Calculations on Cd2SSe (Cm) with DD-PBE0 yield a calculated widest gap in the density of states around EF of 1.880 eV and a calculated HOMO-LUMO gap of 1.880 eV.

Calculations on the (0001) surface of Ag-Cu compound Ag8Cu (P-31m) (6.9 Å thick layer) with HSE03 (remark: doubtful: it includes the strain energy of another functional's geometry) yield a specific surface energy of 0.76 J/m2.

Calculations on SrMgPdSi2 (strontium magnesium palladium silicide) (I-4m2) with SevenNet-0 (machine-learned potential) yield a G_Hill of 25.78 GPa, a polycrystalline Young's modulus (Hill) of 69.07 GPa, a single-crystal elastic constant C11 of 102.1 GPa, a single-crystal elastic constant C12 of 48.49 GPa, a single-crystal elastic constant C13 of 59.26 GPa and a single-crystal elastic constant C33 of 111.6 GPa.

With SevenNet-0 (machine-learned potential), we obtain for the (001) surface of Na2ThAg2Se4 (C2/m) (20.8 Å film) a specific surface energy of 0.15 J/m2.

With DSH, we obtain for Fr2MnCl4 (I4/mmm) a calculated widest gap in the density of states around EF of 7.168 eV, a calculated HOMO-LUMO gap of 7.168 eV and a maximum spin magnetic moment on a single atom of 4.661 μB.

With hybrid DFT (HSE06), we obtain for the (110) surface of Zr2Pt3Si4 (zirconium platinum silicide) (Cmce) (7.6 Å thick layer) a work function φ of 4.55 eV.

Calculations on the point defect P_As (q = 0) in Al3InP3As (C2) (48-atom host supercell, chemical potentials taken from the elemental phases) with DFT (LDA) (remark: doubtful: it includes the strain energy of another functional's geometry) yield a defect formation enthalpy ΔHf of -0.24 eV.

With sX-LDA, we obtain for a (001)-oriented ZrRb2Cl2I4 surface (C2/m) (12.8 Å thick layer) an ionisation energy of 6.28 eV.

With rev-vdW-DF2, we obtain for the Mn-Fe-Co compound MnFe2Co2 (P3m1) (remark: doubtful) a DOS within ~0.4 eV of EF of 1.476 states/eV per atom, a DOS spin polarization near EF of -24.96 % and a maximum spin magnetic moment on a single atom of 2.445 μB.

Calculations on Fe2Pt3Ni (P4/mmm) with PBEsol+DMFT yield a largest lasting magnetic moment of any d shell in the paramagnetic regime of 2.670 μB and a maximum instantaneous local moment of a d shell of 2.875 μB.

Calculations on the Ca-Nb-Ir-Pt compound Ca2Nb4Ir3Pt (Amm2) with DFT (PBEsol) yield an enthalpy of formation of -0.40 eV atom⁻¹.

With DFT (PBEsol), we obtain for the (110) surface of Nb-Mn-Co-Ga compound NbMnCoGa (F-43m) (8.3 Å thick layer) an average nearest-neighbor distance of 2.469 Å, an extent of the slab's atomic coordinates along the surface normal of 6.433 Å and a shortest nearest-neighbor distance of 2.413 Å.

With DFT (r2SCAN), we obtain for the point defect O_F (2-fold site) in Rb2TiF5 (rubidium titanium fluoride) (P4/mmm) (substituted fraction x = 1/20) a substitutional energy of -0.31 eV.

With DFT (PBEsol), we obtain for the (101) surface of La5In3 (I4/mcm) (5.5 Å film) a calculated VBM–CBM gap of 0.00 eV.

Calculations on the (110) surface of TiNb (P4/mmm) (14.5 Å film) with DFT (r2SCAN) yield a DOS within ~0.2 eV of EF of 1.493 states/eV per atom.

With HISS, we obtain for a (11-20)-oriented 2H-CuYO2 surface (P63/mmc) (7.0 Å thick layer) a calculated direct gap Eg,dir of 3.953 eV.